Simulation summary

DFT (r2SCAN) predicts that CuScOS in P4/nmm has a density of 4.79 g/cm³, an energy above competing phases of 82 meV/atom and a cohesive energy of 5.52 eV/atom.
DFT (r2SCAN) gives orthorhombic KAuTe in Pmma, No. 51 (temperature: 600, doping: 20) a conductivity mass with 10²⁰ electrons per cm³ at 600 K of 0.45 mₑ, a complexity factor with 10²⁰ electrons per cm³ at 600 K of 1.6, a peak power factor with electrons at 600 K for 10 fs along the best axis of 25.4 μW/(cm K²), a conductivity mass with 10²⁰ holes per cm³ at 600 K of 0.43 mₑ, a complexity factor with 10²⁰ holes per cm³ at 600 K of 5.3 and a peak power factor with holes at 600 K for 10 fs along the best axis of 83.8 μW/(cm K²).
DFT (r2SCAN) gives orthorhombic LiAu2Bi in Cmcm, No. 63 a plasma energy in r2SCAN of 6.42 eV, a resistivity at 300 K of a square wire 8 nm wide in r2SCAN of 29.6 μΩ cm, a phonon-limited resistivity at 77 K by Ziman's formula in r2SCAN of 4.92 μΩ cm, a rise of the phonon-limited resistivity with temperature at 300 K in r2SCAN of 0.341 % per K, a Drude lifetime of the electrons at 300 K in r2SCAN of 5.5 fs and a ratio of the highest to the lowest resistivity by direction in r2SCAN of 1.56.
r2SCAN+rVV10 gives monoclinic LaSe2 in P21/c, No. 14 a volume of 26 Å³ per atom.
DFT (r2SCAN) predicts that orthorhombic NaAlSeS in Pna21, No. 33 has a calculated band gap of 3.7 eV.
DFT (r2SCAN) gives orthorhombic MgTcB4 in Cmmm, No. 65 a volume of 10 Å³ per atom.
PBEsol, quasi-harmonic to first order gives LaB2C4 in Cmmm a mean linear thermal expansion at 300 K by PBEsol of 4.1 10⁻⁶/K, a mean linear thermal expansion from 300 to 1000 K by PBEsol of 5.3 10⁻⁶/K and a mean Grüneisen parameter at 300 K by PBEsol of 0.82.
DFT (r2SCAN) predicts that hexagonal Mn3Pd3Si2As in P-62m, No. 189 has a largest atomic moment of 3.74 μB, a magnetisation of 0.89 T, a size of the spin polarisation at Fermi level of 46 % and a lead of parallel spins over the best other order of 72 meV per magnetic atom.